First-principles data

NbTe2 (space group P63/mmc), +2% biaxial strain in the (0001) plane by vdW-DF3-opt2 → average DOS within approximately ±0.4 eV of the Fermi level 0.694 states/eV per atom
CoAu2SnIn (space group P3m1), nonmagnetic calculation by LDA → average DOS within approximately ±0.4 eV of the Fermi level 0.773 states/eV per atom
ScHf3Co8 (space group R3m) by LAK → average DOS within approximately ±0.4 eV of the Fermi level 1.259 states/eV per atom
Mn8Te3Se5 (space group Cm) by rVV10 (remark: not the ground state) → average DOS within approximately ±0.4 eV of the Fermi level 0.867 states/eV per atom, spin polarisation near the Fermi level 6.38 %, modulus of rigidity (Hill average) 11.98 GPa, Hill-averaged Young's modulus 31.54 GPa, largest atomic spin magnetic moment 2.926 μB, Poisson's ratio (Voigt–Reuss–Hill average) 0.316
MgScRhPt (space group F-43m) by LDA → average DOS within approximately ±0.4 eV of the Fermi level 0.511 states/eV per atom
WNbSeTe3 (space group P3m1), +2.25% shear deformation between [1-100] and [11-20] by rev-vdW-DF2 → average DOS within approximately ±0.4 eV of the Fermi level 0.510 states/eV per atom, E_strained − E_unstrained 0.941 meV/atom, shear stress component 0.611 GPa
Ge7SiC8 (space group R3m), 1.5 GPa by MS0 → average DOS within approximately ±0.4 eV of the Fermi level 0.145 states/eV per atom
LaCe2Fe3Ge9 (space group Fmm2), +1.5% equibiaxial strain in (001) by r²SCAN+rVV10 → average DOS within approximately ±0.4 eV of the Fermi level 1.196 states/eV per atom
Ga2NSb (space group P3m1) by mTASK → average DOS within approximately ±0.4 eV of the Fermi level 0.247 states/eV per atom
Ti3Mo13 (space group Amm2) by SCAN+rVV10 → average DOS within approximately ±0.4 eV of the Fermi level 0.624 states/eV per atom
NbCo2 (space group P6_3/mmc), -1.5% uniaxial strain parallel to [0001] by WC → average DOS within approximately ±0.4 eV of the Fermi level 1.437 states/eV per atom, spin polarisation near the Fermi level -6.06 %, largest atomic spin magnetic moment 0.642 μB
Ba3Sr2CaPd3Ag3 (space group C2), +1% equibiaxial strain in (100) by HSE06 → average DOS within approximately ±0.4 eV of the Fermi level 0.434 states/eV per atom, E_strained − E_unstrained 1.114 meV/atom, mean in-plane stress σ_∥ (positive = tensile) 0.546 GPa
Fe3Pt12Cu (space group P4/mmm) by PBEsol (remark: not the ground state) → average DOS within approximately ±0.4 eV of the Fermi level 0.981 states/eV per atom, spin polarisation near the Fermi level -27.59 %, modulus of rigidity (Hill average) 95.47 GPa, Hill-averaged Young's modulus 255.0 GPa, elastic stiffness c11 350.7 GPa, elastic stiffness c12 212.3 GPa
Cu3AuAg2Zn8 (space group Pm), 2.5 GPa by LDA (remark: doubtful: the cell's symmetry or starting geometry may have kept it from a lower structure) → average DOS within approximately ±0.4 eV of the Fermi level 0.226 states/eV per atom
W4PtS10 (space group C2/m) by optB88-vdW → average DOS within approximately ±0.4 eV of the Fermi level 0.281 states/eV per atom
ScMo2AlIn3 (space group Cm) by r²SCAN-L → average DOS within approximately ±0.4 eV of the Fermi level 0.567 states/eV per atom
Mg8Pt4Pd2ZnIn (space group P2/m) by r2SCAN → average DOS within approximately ±0.4 eV of the Fermi level 0.299 states/eV per atom
Hf3Sc3Rh4In6 (space group Amm2) by vdW-DF-C09 → average DOS within approximately ±0.4 eV of the Fermi level 0.564 states/eV per atom
MnNi2In3 (space group P4/mmm) by r2SCAN → average DOS within approximately ±0.4 eV of the Fermi level 0.479 states/eV per atom, modulus of rigidity (Hill average) 41.10 GPa, Hill-averaged Young's modulus 109.0 GPa, elastic stiffness c11 141.2 GPa, elastic stiffness c12 89.69 GPa, elastic stiffness c13 89.73 GPa
Au8Ag3 (space group C2/m), +3% biaxial strain in the (001) plane by PBEsol (remark: doubtful: the k-mesh, or the interpolation on it, may be too coarse) → average DOS within approximately ±0.4 eV of the Fermi level 0.267 states/eV per atom
Pb3Sn2HgTe6 (space group C2/m) by vdW-DF2 → average DOS within approximately ±0.4 eV of the Fermi level 0.443 states/eV per atom
BaAg2CuF8 (space group I-4) by MS-PBEl → average DOS within approximately ±0.4 eV of the Fermi level 0.227 states/eV per atom, spin polarisation near the Fermi level 17.20 %, largest atomic spin magnetic moment 0.718 μB
As8Te3 (space group R-3m) by rev-vdW-DF2 → average DOS within approximately ±0.4 eV of the Fermi level 0.198 states/eV per atom
Ag3Mn3VS8 (space group R-3m) by r2SCAN → average DOS within approximately ±0.4 eV of the Fermi level 0.325 states/eV per atom, spin polarisation near the Fermi level 95.00 %, largest atomic spin magnetic moment 3.682 μB